1. Ga2Al2GeSb2Te (space group P21212): G0W0 with spin-orbit coupling calculated band gap 1.03 eV
2. Os3WZrY (space group P63mc): r2SCAN calculated band gap 0.00 eV
3. calcium strontium orthosilicate (space group Pnma): DD-r2SCANH with spin-orbit coupling calculated band gap 7.69 eV
4. Sn4GeO5 (space group P4/n): HSE06 calculated band gap 0.85 eV
5. Hg8Cu16Si7PoTe32 (space group Cm): HSEsol calculated band gap 0.37 eV
6. Cu2PbSiS4 (space group I-42m): HSE06 calculated band gap 1.96 eV; vs experiment: Cu2PbSiS4 (α, trigonal): band gap 1.69 eV
7. Al9Mg7Sr2BaCsN16 (space group P1): DD-r2SCANH with spin-orbit coupling calculated band gap 4.29 eV
8. CaFe2O4-type calcium gallate, start: r²SCAN: GW (G0W0@r2SCAN) calculated band gap 5.69 eV
9. Al4CoSr (space group Pmma): PBEsol calculated band gap 0.00 eV
10. YLaSe2F2 (space group R-3m): HSE06 calculated band gap 2.99 eV
11. GdY2Sc3O12 (space group P1): HSE06 calculated band gap 5.34 eV
12. PdIn2O4 (space group P21/c): r2SCAN+rVV10 calculated band gap 0.90 eV
13. Y7CmSi8O28 (space group P1): HSE06 calculated band gap 6.41 eV
14. PtCa2O4 (space group P-62m): r2SCAN calculated band gap 1.45 eV
15. PtMgTe (space group F-43m): HSE06 with spin-orbit coupling calculated band gap 0.00 eV
16. Al4In2AsP5 (space group Cm): HSE06 calculated band gap 2.39 eV